Simulation summary

natalyite (NaVSi2O6) / r²SCAN+U / root-mean-square displacement of silicon atoms along a at 298 K: 0.059 Å / square root of the b-axis mean-square displacement of Si at 298 K: 0.063 Å / u_rms of Si along c at 298 K: 0.059 Å / root-mean-square displacement of oxygen atoms along a at 298 K: 0.076 Å / square root of the b-axis mean-square displacement of O at 298 K: 0.081 Å / u_rms of O along c at 298 K: 0.078 Å
CuNbO3F [P-1] / r2SCAN / root-mean-square displacement of oxygen atoms along a at 298 K: 0.103 Å / square root of the b-axis mean-square displacement of O at 298 K: 0.105 Å / u_rms of O along c at 298 K: 0.081 Å / root-mean-square displacement of fluorine atoms along a at 298 K: 0.106 Å / square root of the b-axis mean-square displacement of F at 298 K: 0.090 Å / u_rms of F along c at 298 K: 0.106 Å
Mg2ZnTeO6 [R3] / r2SCAN / u_rms of O along c at 298 K: 0.078 Å / rms thermal displacement of O atoms normal to the c axis at 298 K: 0.072 Å
Ba2CuTeO6 [I4/mmm] / r2SCAN / u_rms of O along c at 298 K: 0.103 Å / rms thermal displacement of O atoms normal to the c axis at 298 K: 0.091 Å
Sr2Si5N8 [Pmn2_1] / r2SCAN / root-mean-square displacement of nitrogen atoms along a at 298 K: 0.081 Å / square root of the b-axis mean-square displacement of N at 298 K: 0.074 Å / u_rms of N along c at 298 K: 0.081 Å
Ba2GaSbO [P2_1/m] / r²SCAN+rVV10 / root-mean-square displacement of barium atoms along a at 298 K: 0.117 Å / square root of the b-axis mean-square displacement of Ba at 298 K: 0.100 Å / u_rms of Ba along c at 298 K: 0.109 Å / root-mean-square displacement of gallium atoms along a at 298 K: 0.114 Å / square root of the b-axis mean-square displacement of Ga at 298 K: 0.109 Å / u_rms of Ga along c at 298 K: 0.110 Å
Nd3MnAlS7 [P6_3] / r2SCAN / u_rms of Nd along c at 298 K: 0.097 Å / rms thermal displacement of Nd atoms normal to the c axis at 298 K: 0.088 Å / u_rms of Mn along c at 298 K: 0.097 Å / rms thermal displacement of Mn atoms normal to the c axis at 298 K: 0.102 Å / u_rms of Al along c at 298 K: 0.079 Å / rms thermal displacement of Al atoms normal to the c axis at 298 K: 0.094 Å
BaCr4S7 [P21/c] / r2SCAN / root-mean-square displacement of barium atoms along a at 298 K: 0.129 Å / square root of the b-axis mean-square displacement of Ba at 298 K: 0.111 Å / u_rms of Ba along c at 298 K: 0.143 Å / root-mean-square displacement of chromium atoms along a at 298 K: 0.084 Å / square root of the b-axis mean-square displacement of Cr at 298 K: 0.076 Å / u_rms of Cr along c at 298 K: 0.076 Å
Ga2V4O9 [C2/c] / r²SCAN+U / root-mean-square displacement of oxygen atoms along a at 298 K: 0.068 Å / square root of the b-axis mean-square displacement of O at 298 K: 0.067 Å / u_rms of O along c at 298 K: 0.073 Å
Rb2BeF4 [Pnma] / r2SCAN / root-mean-square displacement of rubidium atoms along a at 298 K: 0.128 Å / square root of the b-axis mean-square displacement of Rb at 298 K: 0.135 Å / u_rms of Rb along c at 298 K: 0.136 Å / root-mean-square displacement of beryllium atoms along a at 298 K: 0.113 Å / square root of the b-axis mean-square displacement of Be at 298 K: 0.117 Å / u_rms of Be along c at 298 K: 0.115 Å
Bi2SeS2 [R-3m] / r²SCAN+rVV10 / u_rms of Bi along c at 298 K: 0.121 Å / rms thermal displacement of Bi atoms normal to the c axis at 298 K: 0.103 Å / u_rms of Se along c at 298 K: 0.109 Å / rms thermal displacement of Se atoms normal to the c axis at 298 K: 0.102 Å / u_rms of S along c at 298 K: 0.111 Å / rms thermal displacement of S atoms normal to the c axis at 298 K: 0.109 Å
MoOCl3 [P21/c] / r²SCAN+U+rVV10 / root-mean-square displacement of molybdenum atoms along a at 298 K: 0.148 Å / square root of the b-axis mean-square displacement of Mo at 298 K: 0.139 Å / u_rms of Mo along c at 298 K: 0.125 Å / root-mean-square displacement of oxygen atoms along a at 298 K: 0.177 Å / square root of the b-axis mean-square displacement of O at 298 K: 0.181 Å / u_rms of O along c at 298 K: 0.188 Å
Ba3YFe2O9 [P3m1] / r²SCAN+U / u_rms of O along c at 298 K: 0.094 Å / rms thermal displacement of O atoms normal to the c axis at 298 K: 0.096 Å
ZrSi2O6 [C2/c] / r2SCAN / root-mean-square displacement of zirconium atoms along a at 298 K: 0.064 Å / square root of the b-axis mean-square displacement of Zr at 298 K: 0.064 Å / u_rms of Zr along c at 298 K: 0.069 Å / root-mean-square displacement of silicon atoms along a at 298 K: 0.066 Å / square root of the b-axis mean-square displacement of Si at 298 K: 0.078 Å / u_rms of Si along c at 298 K: 0.066 Å
Mg3IrO6 [R-3] / r2SCAN / u_rms of Mg along c at 298 K: 0.077 Å / rms thermal displacement of Mg atoms normal to the c axis at 298 K: 0.075 Å / u_rms of Ir along c at 298 K: 0.056 Å / rms thermal displacement of Ir atoms normal to the c axis at 298 K: 0.055 Å / u_rms of O along c at 298 K: 0.079 Å / rms thermal displacement of O atoms normal to the c axis at 298 K: 0.076 Å
InAsO3 [R3m] / r2SCAN / u_rms of In along c at 298 K: 0.088 Å / rms thermal displacement of In atoms normal to the c axis at 298 K: 0.084 Å / u_rms of As along c at 298 K: 0.087 Å / rms thermal displacement of As atoms normal to the c axis at 298 K: 0.102 Å / u_rms of O along c at 298 K: 0.103 Å / rms thermal displacement of O atoms normal to the c axis at 298 K: 0.117 Å